According to DFT (r2SCAN), Ni13Si3 (1 1 1) in Im-3m, #229 has a surface energy of 2.03 J/m².
According to DFT (r2SCAN), 6H-silicon carbide (10-10) has a surface energy of 3.59 J/m². Experiment gives SiC (hexagonal, P63mc) a mean surface energy of 3 J/m².
At the r2SCAN+rVV10 level, the (230) surface of CdZn3O4 in Pmn21 shows a surface energy of 1.26 J/m².
According to r2SCAN+rVV10, the (102) surface of CuCd2GaTe4 in I-42m has a surface energy of 0.43 J/m².
At the DFT (r2SCAN) level, the (211) surface of Sr4Be4Ge19 in I-43m (remark: may be polar) shows a surface energy of 0.95 J/m².
According to r2SCAN+rVV10, In9Sn7OTe15 (12-32) in R3m, #160 has a surface energy of 0.38 J/m².
At the DFT (r2SCAN) level, CuHgZnScTe4 (1 1 0) in I-4, #82 shows a surface energy of 0.26 J/m².
At the DFT (r2SCAN) level, the (120) surface of Nb6I13F in Aea2 shows a surface energy of 0.08 J/m².
According to DFT (r2SCAN), hcp elemental silver (0001) has a surface energy of 0.92 J/m². Measurements on Ag (phase not stated) find a mean surface energy of 1.12 J/m² (at melting point).
According to DFT (r2SCAN), YPt3Cu6Au3 (0 1 0) in Imm2, #44 has a surface energy of 1.42 J/m².
At the r2SCAN+rVV10 level, PtTcP8F24 (2 1 1) in P-43m, #215 (remark: perhaps lowered by a distortion) shows a surface energy of 0.06 J/m².
According to DFT (r2SCAN), zirconium tin carbide MAX phase (20-21) has a surface energy of 1.71 J/m².
According to DFT (r2SCAN), the (113) surface of BaMgSb in P4/nmm has a surface energy of 0.42 J/m².
At the DFT (r2SCAN) level, ordered Mg0.5Zn0.5Se2 (0 1 0) in P2_1/c, #14 shows a surface energy of 0.30 J/m².
According to DFT (r2SCAN), LaCuAl3 (1 1 2) in I4mm, #107 has a surface energy of 1.28 J/m².
At the r2SCAN+rVV10 level, Li5Ta24Se49 (0001) in P3m1, #156 shows a surface energy of 0.12 J/m².
According to DFT (r2SCAN), the (10-11) surface of HfTi2Mo3C6 in R3m has a surface energy of 3.08 J/m².
At the r2SCAN+rVV10 level, TlAg2AlS4 (1 1 0) in I-4, #82 shows a surface energy of 0.58 J/m².
According to r2SCAN+rVV10, Ba2NbSi2 (1 1 0) in Ibam, #72 has a surface energy of 0.64 J/m².
According to DFT (r2SCAN), KNbO2 (0001) in P6_3/mmc, #194 has a surface energy of 0.47 J/m².
According to DFT (r2SCAN), TmCu3I6 (0001) in P-31m, #162 has a surface energy of 0.03 J/m².
At the r2SCAN+rVV10 level, the (151) surface of Ba2InN in Cmcm shows a surface energy of 0.48 J/m².
At the DFT (r2SCAN) level, the (113) surface of TiGeSi in Fdd2 shows a surface energy of 1.57 J/m².
At the DFT (r2SCAN) level, Ba6Ti3Te2O18 (0 0 1) in Cm, #8 shows a surface energy of 0.52 J/m².